DFT results

(Ga, Ta) co-doped rutile TiO2 with 1 Ga and 1 Ta on Ti sites in 16 formula units, lowest arrangement found, stress-free, space group Fmmm, the ideal rutile cell's axes a ≤ b, single domain at 0 K and fixed strain; r2SCAN+rVV10 with PBEsol's Born charges and ε∞ (remark: this method missed its lab check; functionals disagree over twofold along one direction; undoped rutile TiO2 comes out much too soft); lowest principal static permittivity 260; middle principal static permittivity 314; highest principal static permittivity 325
TaB2 in P6/mmm, Ta vacancy (V_Ta) diffusion, self-diffusion; RPBE on r2SCAN geometries (remark: not checked against measurements; activation energies built on it missed their lab check); migration barrier (within the (001) plane) 5.92 eV; upper bound on the migration barrier (in all three dimensions) 7.87 eV
gas-phase reaction TaCl4(OEt) → TaCl3(OEt) + Cl; ωB97M-V//PBE0-D3(BJ); bond dissociation enthalpy at 298 K 372.0 kJ/mol; Gibbs energy of reaction at 298 K and 1 bar 330 kJ/mol; Gibbs energy of reaction at 500 K and 1 bar 302 kJ/mol; Gibbs energy of reaction at 700 K and 1 bar 273 kJ/mol
ZnTe in F-43m, Ca_Zn at the ISF on the (111) plane, net charge 0 e; r²SCAN; Bader charge of Ca (on the site nearest the fault plane) 1.45 e; distance from Ca to its nearest atom (on the site nearest the fault plane) 2.962 Å; Bader charge of Ca (far from the fault) 1.45 e; distance from Ca to its nearest atom (far from the fault) 2.957 Å; relaxation volume (far from the fault) 27.1 Å³
MoO(CH2CHCH2) adsorbed on Mo(111); r2SCAN+rVV10//rev-vdW-DF2 (remark: the same calculation in rev-vdW-DF2 missed its lab check); formation energy (against Mo(s), CH4(g), H2O(g) and H2(g)) 0.05 eV
the Lu vacancy on Lu-terminated C15 Al2Lu(100), ideal cut, lowest-energy termination; r²SCAN (remark: not checked against measurements; a lower path may exist; uses lower magnetic states in which it wasn't relaxed; this ideal face wouldn't be stable in equilibrium); Vineyard attempt frequency (along the faster of two perpendicular surface axes) 25 THz; magnitude of the saddle's imaginary frequency (along the faster of two perpendicular surface axes) 0.5 THz
dissociation of adsorbed CHCHCHCHCH into adsorbed CHCHCHCH and CH on Si-terminated hexagonal MoSi2(10-11); harmonic transition-state theory on RPBE//rev-vdW-DF2; log10 of the forward rate constant in s⁻¹ (200 °C) 1.2; log10 of the forward rate constant in s⁻¹ (300 °C) 3.2; log10 of the forward rate constant in s⁻¹ (400 °C) 4.6; log10 of the backward rate constant in s⁻¹ (300 °C, per site at unit coverages) 4.5
gaseous Ta(SiH3)F4, name: tetrafluoro(silyl)tantalum; binary-encounter-Bethe (BEB) theory on Hartree-Fock orbitals with an ωB97M-V threshold (remark: not checked against measurements; Hartree-Fock's electronic state may differ from DFT's); peak total electron-impact ionization cross section 10.7 Å²; electron energy at the peak of the ionization cross section 96 eV
clean tungsten (110) surface, reaction [C2H3O2]* + Hf(OiPr)4 → OiPr* + [C2H3O2]Hf(OiPr)3* (Hf(OiPr)4 = tetraisopropoxohafnium) at a full inhibitor layer of acetic acid (bound by AcOH → C2H3O2* + ½ H2; 7.4 per nm²), 1.48 nm² supercell, gas pressure 10 Pa; transition-state theory on rev-vdW-DF2//r2SCAN+rVV10 (remark: not checked against measurements; from a constrained structure, not a true saddle; the final products' energy is unknown; with estimated vibrations); log10 of the net rate per site in s⁻¹, ignoring competing reactions (150 °C) -85.2; log10 of the net rate per site in s⁻¹, ignoring competing reactions (250 °C) -70.0; log10 of the net rate per site in s⁻¹, ignoring competing reactions (350 °C) -59.7
β-Si3N4, N-site Ge, charge state -2, total spin 1/2, N site with CN = 3 (avg. N–Si 1.74 Å), point group ≈ Cs; PBEsol on HSE06 geometries (remark: this charge is never the stable one); net spin on all the Ge atoms 0.01 electrons; net spin on all the N atoms 0.38 electrons; net spin on all the Si atoms 0.62 electrons
gaseous Mg(NEtMe)(OH), name: (ethylmethylamido)(hydroxo)magnesium; PBE0-D3(BJ)//ωB97X-D3(BJ) (remark: not checked against measurements); vertical ionization energy 7.32 eV; adiabatic ionization energy 7.09 eV; adiabatic electron affinity 0.45 eV; anion vertical detachment energy 1.07 eV
amorphous InGaZnO4 (cooled at 3 K/ps), O atom (bonded to 1 In, 1 Ga and 1 Zn; 3.83 Å from the defect) at interstitial H (charge -1; as a hydroxyl; nearest metals Ga at 2.3 Å, Zn at 2.5 Å, Zn at 2.6 Å, In at 3.0 Å and Zn at 3.1 Å); HSE06 on r2SCAN geometries (remark: such values missed their lab check; a learned potential made the glass; it may ionize in a larger cell; metals trap two of the electrons, and in HSE06 such forms are almost never as stable as charge +1); quadrupole coupling C_Q of ¹⁷O 6.04 MHz
O vacancy in an O-enriched stack of monoclinic HfO2(010) between Mo(110) electrodes, 5.6 extra O per nm², 1.9 Å from the outermost atomic plane of the electrode at interface 1, coordinated by 2 Hf and 1 Mo, 9.4×10¹³ cm⁻²; LAK (remark: one site in one model; only its sign was checked against measurements); shift of the electron barrier (positive if the effective work function rises) -0.06 eV
gas-phase reaction Ir(hfac)(C2H4)2 → Ir(C2H4)2 + hfac, hfac: hexafluoroacetylacetonato; CCSD(T)//PBE0-D3(BJ) (remark: not checked against measurements); bond dissociation enthalpy at 298 K 403.0 kJ/mol
one Sb atom on an ideal, vacancy-free hexagonal bilayer SiO2 film (free-standing); RPBE on r2SCAN+rVV10 geometries (remark: the same calculation in r2SCAN+rVV10 missed its lab check); binding energy (at its deepest site, against the free atom, positive if bound) -0.11 eV
Si-N bond-breaking reaction in wet etching of silicon nitride by aqueous F⁻ (cluster model Si(NH2)2(OH)-NH2), 1 M etchant, 3 more waters treated explicitly, associative channel; ωB97M-V/SMD//B3LYP-D4 (remark: this method missed its lab check); electronic energy of the reactant complex relative to the separated reactants -50.9 kJ/mol; electronic energy of the first transition state relative to the separated reactants (Si-F forms) -15.2 kJ/mol; electronic energy of the first intermediate relative to the separated reactants (adduct) -39.8 kJ/mol; electronic energy of the second transition state relative to the separated reactants (H transfer) -21.5 kJ/mol; electronic energy of the second intermediate relative to the separated reactants (adduct) -43.7 kJ/mol; electronic energy of the third transition state relative to the separated reactants (Si-N breaks and H transfer) -23.7 kJ/mol
freestanding Hf0.5Zr0.5O2 membrane with (110) faces and 8 cation layers, derived from the monoclinic P21/c polymorph, Hf and Zr ordered on alternate planes, bare slab biaxially strained by -3%; PBEsol on r2SCAN+rVV10 geometries (remark: not checked against measurements); surface energy (mean of both faces, relative to the equally strained crystal) 1.60 J/m²; energy relative to the bulk monoclinic (P21/c) phase without strain 514.1 meV per cation; energy of the equally strained crystal that it was cut from relative to the bulk monoclinic (P21/c) phase without strain 65.5 meV per cation; magnitude of the difference between its faces' vacuum levels 0.06 eV
LaF3(0001), ligand transfer F* + AlCl(CH3)2 → Cl* + AlF(CH3)2, which hands Cl to a top La atom (originally bonded to 9 F), 1.33 nm² cell; RPBE//r2SCAN+rVV10 (remark: not checked against measurements); adsorption energy before reaction (negative if bound) -0.64 eV; reaction energy (from the separated reactants to the separated products) -0.15 eV; reaction energy (from the separated reactants to the adsorbed products, before desorption) -1.05 eV; desorption energy of the gaseous product 0.90 eV
t-ZrO2:Pb (P42/nmc) with 9.38% Pb on the cation sublattice and 4.69% charge-compensating V_O on the O sublattice, cell and ions relaxed to zero stress, single Zr29Pb3O61 SQS cell; r2SCAN+rVV10 (remark: the tetragonal cell is distorted, and is tetragonal only on average); mean Bader charge of Pb 1.40 e; mean Bader charge of Zr 2.69 e; mean Bader charge of O -1.35 e
the gas-phase dissociative electron attachment e⁻ + InCl(OH) → InCl + OH⁻; B2GP-PLYP-D3(BJ)//ωB97X-D3(BJ) (remark: not checked against measurements); thermochemical threshold energy at 0 K -0.19 eV
zincblende CdS in F-43m, Ti at an interstitial site; r²SCAN; distance from the Ti atom to its nearest neighbour, S (charge +4) 2.29 Å; distance from the Ti atom to its nearest neighbour, S (charge +3) 2.38 Å; distance from the Ti atom to its nearest neighbour, S (charge +2) 2.48 Å
dissociation of adsorbed CH2NH2 into adsorbed CH2 and NH2 on the Si-terminated C54 TiSi2(111) surface; optB88-vdW//rev-vdW-DF2 (remark: the same calculation in rev-vdW-DF2 missed its lab check); activation barrier from the adsorbed reactant 1.19 eV
gaseous SiCl2(OMe2), name: dichloro(dimethyl ether)silicon; ωB97M-V//ωB97X-D3(BJ) (remark: not checked against measurements); vertical ionization energy 8.63 eV; adiabatic ionization energy 7.77 eV; adiabatic electron affinity (the anion is in loosely held pieces) 0.67 eV; anion vertical detachment energy (the anion is in loosely held pieces) 1.50 eV
gas-phase dissociative electron attachment e⁻ + Se(iPr) → Se + iPr⁻; PBE0-D3(BJ)//ωB97X-D3(BJ) (remark: not checked against measurements); thermochemical threshold energy at 0 K 2.94 eV
atomic Cl adsorbed on GaN(10-10), with one F on each top Ga and one H on each top N, at an adsorbate coverage of 1.01 per square nanometre; rev-vdW-DF2//r2SCAN+rVV10 (remark: not checked against measurements); adsorption energy (negative if bound) -0.40 eV; adsorption energy (against half a free Cl2 molecule) 1.01 eV
O(2×2)/Ru(0001) surface with hcp-site O at 1/4 ML coverage, Cl atom (bonded to Mo, and to 2 Ru of the surface) of intact adsorbed MoCl5, surface concentration Γ = 0.99 nm⁻²; RPBE ΔSCF on r2SCAN+rVV10 geometries (remark: not checked against measurements; at best metastable, as a reacted form is lower); core-level Cl 2p3/2 binding-energy shift (relative to Cl bonded to H in gaseous HCl, after adding the adsorbate-free surface's work function) -3.60 eV
gaseous NbCl5⁻, doublet, anion of: niobium pentachloride; ωB97X-D3(BJ); shortest Nb-Cl distance (center to ligand) 2.311 Å; longest Nb-Cl distance (center to ligand) 2.399 Å; smallest Cl-Nb-Cl angle 90 degrees; largest Cl-Nb-Cl angle 180 degrees
the second intermediate in the aqueous cleavage of the Si-O bond of Si(OH)3-OSiH3 (a cluster model of SiO2) by H2F3⁻, 3 further explicit waters, etchant at 1 mol/L, associative path; at this point: adduct; B3LYP-D4/C-PCM; Si-O distance (bond to the leaving group) 1.749 Å; Si-F distance (new bond) 1.757 Å; angle between the new bond and the bond to the leaving group 180 degrees
amorphous Ga2O3, O atom (bonded to 3 Ga at 1.87 to 1.94 Å), defect-free, melt-quenched sample 3; HSE06 on r2SCAN geometries (remark: such values missed their lab check; a learned potential made the glass); quadrupole coupling C_Q of ¹⁷O 6.83 MHz
gaseous Mo(cod)(CO)3⁻, doublet, anion of: tricarbonyl(1,5-cyclooctadiene)molybdenum; ωB97X-D3(BJ); zero-point energy 5.627 eV
reaction Ni(EtCp)2* → Ni(cyclo[C(CHCH3)CHCHCHCH])(EtCp)* + H* on Al/Ni-terminated NiAl(110) precovered with 12.2 Al per nm², surface cell area 1.64 nm²; r2SCAN+rVV10//rev-vdW-DF2 (remark: the same calculation in rev-vdW-DF2 missed its lab check on clean surfaces' barriers; it binds differently on the clean surface); energy of the transition state less that on the clean surface, both relative to the gas -0.42 eV
the reaction NH3* + I* → NH2* + HI* on Si-terminated CoSi2(111); rev-vdW-DF2; N-H distance in the transition state (breaking bond) 1.96 Å; H-I distance in the transition state (forming bond) 1.67 Å; magnitude of the transition state's imaginary frequency (rigid slab) 180 cm-1; net Bader charge on the adsorbate in the transition state -0.65 e; zero-point correction to the forward barrier -0.19 eV